{"compound": "single Mg atom adsorbed on W(110)", "method": "RPBE", "remark": "the same calculation in r2SCAN+rVV10 missed its lab check on metal adatoms", "adatom adsorption energy, E_ads = E(slab+atom) − E(slab) − E(atom) [eV]": -1.790}